Ag3AsS4 [Pmn2_1, no. 31], P = 1.5 GPa / GGA-PBEsol / CBM effective mass: 0.16 m_e
UCuC2 [P4/nmm, no. 129] / r²SCAN (remark: doubtful) / volume per atom: 11.6 A^3/atom